DFT results

formula & symmetry & case & method & remark & result \\
\hline
SrScB4C4 & P4/m & W substituting for Sc, 1 in 4 & GGA-PBE & doubtful: it includes the strain energy of another functional's geometry & ΔE_sub 4.82 eV \\
Rh2CdGe3 & Fmm2 & - & GGA-PBE & - & volume 17.0 Å^3/atom \\
BaHgO2 & R-3m & (11-20) facet, 6.3 Å film & HSE06@PBE & - & CBM depth below vacuum 1.71 eV \\
GeSiCSn & R3m & (11-20) facet, 3.8 Å film & GGA-PBEsol & - & VBM depth below vacuum 4.92 eV \\